{"formula": "hydroxylated m-HfO2(001) with 7.6 bridging OH/nm²", "case": "band of the antisymmetric Hf-O stretch of OH bonded to two Hf (3 modes per cell) at the reacting site before the step O-H* + (O)2HfCl2* → (O)3HfCl* + HCl (earlier: HfCl4 binds at O-H and loses Cl as HCl, then the grafted group loses Cl as HCl to another O-H; one surface proton had also moved), cell area 1.1 nm²", "xc": "rev-vdW-DF2", "remark": "not checked against measurements; less sure, as it couples to atoms that were held", "integrated IR absorption intensity per cell, polarised along the surface normal [km/mol]": 29}
{"formula": "α-cristobalite SiO2(101) with 4.9 single silanols per nm²", "case": "band of the O-C stretch of CH3 bonded to O (mixed with the bend of OH bonded to Hf and Si; the lower in wavenumber of 2 such; one mode per cell) at the reacting site after the step O-Hf(OMe)3* + H2S → O-Hf(OMe)2(SH)* + MeOH (earlier: Hf(OMe)4 monomer binds at O-H and loses OMe as MeOH), 1.6 nm² cell", "xc": "PBEsol", "remark": "not checked against measurements; the product may have lower forms; rough, from few k-points", "total in-plane IR intensity per cell (both components added) [km/mol]": 240}
{"formula": "(0001)-oriented α-Al2O3 with a hydroxylated surface (15.3 bridging OH sites/nm²)", "case": "band of the bend of OH bonded to two Al (mixed with the antisymmetric Mo-F stretch of F bonded to Mo; the 7th highest in wavenumber of 7 such; one mode per cell) at the reacting site before the step O-H* + (O)2MoF4* → (O)3MoF3* + HF (earlier: MoF6 binds at O-H and loses F as HF, then the grafted group loses F as HF to another O-H), cell area 1.4 nm²", "xc": "PBEsol", "remark": "not checked against measurements; less sure, as it couples to atoms that were held", "integrated IR absorption intensity per cell, polarised along the surface normal [km/mol]": 0.0}
{"formula": "Si(100)-(2×1), with one H on each dimer atom", "case": "band of the bend of SiH bonded to three Si (2 modes per cell) at the reacting site before the step Si-H* + HfCl4 → Si-Cl* + HfHCl3, 1.2 nm² cell", "xc": "PBEsol", "remark": "not checked against measurements", "integrated IR absorption intensity per cell, polarised along the surface normal [km/mol]": 0.1}
{"formula": "clean β-Ga2O3(010) slab", "case": "band of the rock of CH3 bonded to N (the 3rd highest in wavenumber of 3 such; 2 modes per cell) at the reacting site after the step SiMe3(NMe2) → SiMe3* + NMe2*, cell area 1.4 nm²", "xc": "PBEsol", "remark": "not checked against measurements; the product may have lower forms; rough, from few k-points", "total in-plane IR intensity per cell (both components added) [km/mol]": 34}
{"formula": "(0001)-oriented β-Si3N4 with 6.0 NH2 and 6.0 NH surface species per nm²", "case": "band of the antisymmetric N-H stretch of weakly hydrogen-bonded NH2 bonded to Si (one mode per cell) at the reacting site after the step N-H* + N-Hf(NH2)3* → (N)2Hf(NH2)2* + NH3 (earlier: HfCl4 binds at N-H and loses Cl as HCl, then NH3 replaces the grafted group's Cl with NH2, releasing HCl (three times)), cell area 1.5 nm²", "xc": "PBEsol", "remark": "not checked against measurements; the product may have lower forms", "integrated IR absorption intensity per cell, polarised along the surface normal [km/mol]": 6.4}
{"formula": "clean Co(0001) surface", "case": "band of the bend of CH bonded to two C and Co (mixed with the bend of CH bonded to two C; the highest in wavenumber of 3 such; 2 modes per cell) at the reacting site after the step aniline → NHPh* + H* (aniline dissociates at a bond to H), cell area 0.8 nm²", "xc": "rev-vdW-DF2", "remark": "not checked against measurements; the product may have lower forms", "integrated IR absorption intensity per cell, polarised along the surface normal [km/mol]": 0.2}
{"formula": "clean Ru(0001) surface", "case": "band of the umbrella of CH3 bonded to O (one mode per cell) at the reacting site before the step OMe* → O* + CH3* (earlier: OMe is adsorbed alone), cell area 1.0 nm²", "xc": "PBEsol", "remark": "not checked against measurements", "integrated IR absorption intensity per cell, polarised along the surface normal [km/mol]": 1.8}
{"formula": "bare GaN(10-10)", "case": "band of the Ga-N stretch of N bonded to three Ga and Hf (mixed with the antisymmetric Hf-N stretch of N bonded to three Ga and Hf; symmetric Ga-N stretch of N bonded to three Ga and Hf; the lower in wavenumber of 2 such; one mode per cell) at the reacting site after the step HfCl4 → HfCl3* + Cl*, 1.0 nm² cell", "xc": "PBEsol", "remark": "not checked against measurements; the product may have lower forms", "integrated IR absorption intensity per cell, polarised along the surface normal [km/mol]": 1.2}
{"formula": "Si0.5Ge0.5(100) in which the dimer Si carries OH and the dimer Ge carries H, alternating sides along the row", "case": "band of the bend of OH bonded to Si (mixed with the Si-O stretch of OH bonded to Si; motion of the slab's own bonds; one mode per cell), cell area 1.2 nm²", "xc": "r²SCAN+rVV10", "remark": "not checked against measurements; one random arrangement of the alloy", "integrated IR absorption intensity per cell, polarised along the surface normal [km/mol]": 7.9}
{"formula": "a-InGaZnO4 with 6.9 surface OH sites per nm²", "case": "band of the Hf-O stretch of O bonded to Hf and In (mixed with the In-O stretch of O bonded to Hf and In; one mode per cell) at the reacting site after the step O-H* + O-HfCl3* → (O)2HfCl2* + HCl (earlier: HfCl4 binds at O-H and loses Cl as HCl), cell area 1.2 nm²", "xc": "r²SCAN+rVV10", "remark": "not checked against measurements; one small patch, and a learned potential made the glass; the product may have lower forms", "integrated IR absorption intensity per cell, polarised along the surface normal [km/mol]": 130}
{"formula": "clean Mo(110) surface", "case": "band of the C-C stretch of CH2 bonded to C and Ru (mixed with the C-C stretch of CH3 bonded to C; one mode per cell) at the reacting site after the step Ru(dmbd)(CO)3 → Ru(dmbd)(CO)2* + CO* (dmbd = 2,3-dimethylbutadiene), cell area 1.1 nm²", "xc": "rev-vdW-DF2", "remark": "not checked against measurements; the product may have lower forms", "integrated IR absorption intensity per cell, polarised along the surface normal [km/mol]": 0.0}